First-principles data

HfCl4 adsorbed on a full inhibitor layer of ethanol (bound by EtOH + OH* → C2H5O* + H2O; 3.4 per nm²) on amorphous MoO3 with 4.1 OH per nm² (a model of molybdenum's native oxide) (1.46 nm² cell, gas at 10 Pa) was studied in transition-state theory on rev-vdW-DF2//r2SCAN+rVV10 (remark: not checked against measurements; one patch of a glass that a learned potential made; with estimated vibrations), where its log₁₀ of the equilibrium fractional surface coverage of the undissociated molecule at 250 °C, reactions excluded equals -0.3.
The reaction MoO2Cl2 → MoO2Cl* + Cl* at a full inhibitor layer of aniline (bound by aniline → C6H6N* + H*; 1.7 per nm²) on clean, unfunctionalized surface of amorphous HfO2 (1.19 nm² surface unit cell) was studied in HSE06-D3(BJ)//r2SCAN+rVV10 (remark: not checked against measurements; in the adsorbed product the ligand only bridges to the surface; one patch of a glass that a learned potential made), where its energy change of reaction from isolated reactants to adsorbed products equals -1.40 eV.